ZrSn2PtS8 in P3m1, #156 was studied in DD-PBE0, where its calculated E_g equals 1.22 eV.